First-principles data

optPBE-vdW gives Sc2ZrCo3 in P4/mmm a density of states within about 0.4 eV of the Fermi level of 0.615 states/eV per atom, a spin polarisation near the Fermi level of 18.14 % and a largest spin moment on one atom of 0.704 μB. DFT-r2SCAN gives Sc3Ga(0001) surface in P6_3/mmc (9.8 Å film) a work function of 3.72 eV. DFT-PBEsol gives Pt4CuAl3(100) surface in Fmmm (4.0 Å film) a surface energy of 1.91 J/m2. SevenNet-0+D3(BJ) (machine-learned potential) predicts that LaPbO2Cl in P2_1/m has a volume of 22.1 Å³/atom. DFT-HSE06 gives TiCu2Al(10-10) surface in P6_3/mmc (3.5 Å film) a calculated band gap of 0.00 eV. DFT-r2SCAN gives Te substituting for B in Ni2B (dinickel boride) in I4/mcm (1 in 8) a substitution energy of 4.14 eV. LDA+SOC predicts that CsCl-type LaIn in Pm-3m has a density of states within about 0.4 eV of the Fermi level of 0.808 states/eV per atom. DFT-r2SCAN predicts that W substituting for Ti in A15 Ti3Ir in Pm-3n (1 in 24) has a density of states within about 0.4 eV of the Fermi level of 1.161 states/eV per atom. r2SCAN+D3(BJ)+SOC predicts that the (010) surface of AuAg4In in Cmmm (12.5 Å film) (remark: doubtful) has a density of states within about 0.2 eV of the Fermi level of 0.265 states/eV per atom. PET-OMAD-S+D3(BJ) (machine-learned potential) gives Te substituting for S (6-fold site) in BaMg2S3 in Immm (1 in 27) a substitution energy of 1.65 eV. WC predicts that BaMgO2 in P3_121 has a volume of 17.0 Å³/atom. PBEsol+DMFT gives MnFe2Si in Fm-3m a largest lasting moment of a d shell in the paramagnet of 2.659 μB and a largest instantaneous moment of a d shell of 3.006 μB.